{"formula": "Nb3B3C", "sg": "Cmcm", "xc": "r2SCAN meta-GGA", "plasma energy [eV]": 4.1, "root mean square Fermi speed [×10⁶ m/s]": 0.55, "coupling weighted logarithmic mean phonon energy [meV]": 26, "coupling weighted root mean square phonon energy [meV]": 40, "lambda times mean square phonon energy [meV²]": 840, "phonon energy below which half of lambda lies [meV]": 24}
{"formula": "NiAs-type nickel bismuthide", "xc": "PBEsol+SOC", "plasma energy [eV]": 5.7, "root mean square Fermi speed [×10⁶ m/s]": 0.57, "coupling weighted logarithmic mean phonon energy [meV]": 12, "coupling weighted root mean square phonon energy [meV]": 14, "lambda times mean square phonon energy [meV²]": 73, "phonon energy below which half of lambda lies [meV]": 12}
{"formula": "Y3Rh2PdSn3", "sg": "P-62m", "xc": "r2SCAN meta-GGA", "plasma energy [eV]": 3.5, "root mean square Fermi speed [×10⁶ m/s]": 0.51, "coupling weighted logarithmic mean phonon energy [meV]": 11, "coupling weighted root mean square phonon energy [meV]": 14, "lambda times mean square phonon energy [meV²]": 58, "phonon energy below which half of lambda lies [meV]": 13}
{"formula": "ZnSc3O", "sg": "Cmcm", "xc": "r2SCAN meta-GGA", "plasma energy (a) [eV]": 3.6, "plasma energy (b) [eV]": 0.99, "plasma energy (c) [eV]": 1.9}
{"formula": "Ni3Ti-type Pd3Zr", "xc": "r2SCAN meta-GGA", "plasma energy [eV]": 2.9, "root mean square Fermi speed [×10⁶ m/s]": 0.51, "coupling weighted logarithmic mean phonon energy [meV]": 17, "coupling weighted root mean square phonon energy [meV]": 18, "lambda times mean square phonon energy [meV²]": 39, "phonon energy below which half of lambda lies [meV]": 18}
{"formula": "TaW7", "sg": "P4/mmm", "xc": "PBEsol+SOC", "plasma energy (a) [eV]": 6.0, "plasma energy (c) [eV]": 6.0}
{"formula": "Y5SbP4", "sg": "R-3m", "xc": "r2SCAN meta-GGA", "plasma energy [eV]": 2.3, "root mean square Fermi speed [×10⁶ m/s]": 0.58, "states of both spins at Fermi level [per eV per atom]": 0.14, "electron phonon coupling lambda": 0.16, "transport electron phonon coupling": 0.17, "phonon energy below which half of the transport coupling lies [meV]": 18}
{"formula": "Hf2PSe2", "sg": "R-3m", "xc": "PBEsol+SOC", "plasma energy (a) [eV]": 4.7, "plasma energy (c) [eV]": 1.7}
{"formula": "ZnIr2B2", "sg": "I4/mmm", "xc": "r2SCAN meta-GGA", "plasma energy [eV]": 2.9, "root mean square Fermi speed [×10⁶ m/s]": 0.54, "states of both spins at Fermi level [per eV per atom]": 0.12, "electron phonon coupling lambda": 0.11, "transport electron phonon coupling": 0.09, "phonon energy below which half of the transport coupling lies [meV]": 16}
{"formula": "Rh3YSi2", "sg": "Imma", "xc": "r2SCAN meta-GGA", "plasma energy [eV]": 2.7, "root mean square Fermi speed [×10⁶ m/s]": 0.54, "coupling weighted logarithmic mean phonon energy [meV]": 15, "coupling weighted root mean square phonon energy [meV]": 23, "lambda times mean square phonon energy [meV²]": 85, "phonon energy below which half of lambda lies [meV]": 15}
{"formula": "AlTi2C", "sg": "R3m", "xc": "r2SCAN meta-GGA", "plasma energy [eV]": 3.6, "root mean square Fermi speed [×10⁶ m/s]": 0.49, "coupling weighted logarithmic mean phonon energy [meV]": 34, "coupling weighted root mean square phonon energy [meV]": 42, "lambda times mean square phonon energy [meV²]": 280, "phonon energy below which half of lambda lies [meV]": 33}
{"formula": "RhAuZn2", "sg": "P4/mmm", "xc": "PBEsol+SOC", "plasma energy [eV]": 4.5, "root mean square Fermi speed [×10⁶ m/s]": 0.77, "states of both spins at Fermi level [per eV per atom]": 0.19, "electron phonon coupling lambda": 0.15, "transport electron phonon coupling": 0.15, "phonon energy below which half of the transport coupling lies [meV]": 12}
{"formula": "Zn2AuRhBa4", "sg": "P-6m2", "xc": "r2SCAN meta-GGA", "plasma energy [eV]": 2.1, "root mean square Fermi speed [×10⁶ m/s]": 0.37, "coupling weighted logarithmic mean phonon energy [meV]": 5.9, "coupling weighted root mean square phonon energy [meV]": 8.8, "lambda times mean square phonon energy [meV²]": 21, "phonon energy below which half of lambda lies [meV]": 7.0}
{"formula": "Co2CaSi2", "sg": "I4/mmm", "xc": "r2SCAN meta-GGA", "plasma energy (a) [eV]": 3.7, "plasma energy (c) [eV]": 4.9}
{"formula": "Zr10Ga6N", "sg": "P-31m", "xc": "r2SCAN meta-GGA", "plasma energy (a) [eV]": 1.9, "plasma energy (c) [eV]": 3.3}
{"formula": "Ti6CN", "sg": "P-31c", "xc": "r2SCAN meta-GGA", "plasma energy [eV]": 1.8, "root mean square Fermi speed [×10⁶ m/s]": 0.14, "coupling weighted logarithmic mean phonon energy [meV]": 22, "coupling weighted root mean square phonon energy [meV]": 31, "lambda times mean square phonon energy [meV²]": 780, "phonon energy below which half of lambda lies [meV]": 22}